## GeBiSbTe4 (Cm)
rev-vdW-DF2 results
GeSb2Te4–GeBi2Te4 mixing energy (R3m endmembers as reference): 1.165 meV/atom